[r2SCAN meta-GGA] rhombohedral lanthanum aluminate (R-3c), nearest-neighbor N_O–Ca_La pair, ground-state configuration in each charge state (remark: its two charges lie on unlike sites or axes; one charge would lose its carrier to a band; not checked against measurements): transition level above valence band (+4/+3) = -0.37 eV
[HSE06 on r2SCAN geometries] amorphous Ga-Zn-O with Ga:Zn = 5:1, Ga atom (with a share of the trapped electrons; neighbours O at 1.85, 1.89 and 1.94 Å; nearest metal Ga at 2.42 Å; 1.59 Å from the defect) at an O vacancy holding one H (charge -1; as H on metal; the missing O was bonded to 2 Ga and 1 Zn; nearest metals Ga at 1.6 Å, Ga at 1.6 Å, Zn at 2.3 Å, Ga at 2.9 Å and Ga at 3.1 Å) (remark: such values missed their lab check; a learned potential made the glass; metals trap two of the electrons): quadrupole coupling C_Q of ⁷¹Ga = 21.7 MHz, field-gradient asymmetry η = 0.78